DFT results

- Al₃Ni₂La (Cmcm): r2SCAN shear modulus 61 GPa, Young's modulus 154 GPa
- Hf2GaSb3 (P-4m2): r2SCAN shear modulus 66 GPa, Young's modulus 163 GPa
- Ga₄Hf₄YAs (Pmmn): r2SCAN shear modulus 75 GPa, Young's modulus 184 GPa
- BiCdK (P4/nmm): r²SCAN+rVV10 shear modulus 12 GPa, Young's modulus 31 GPa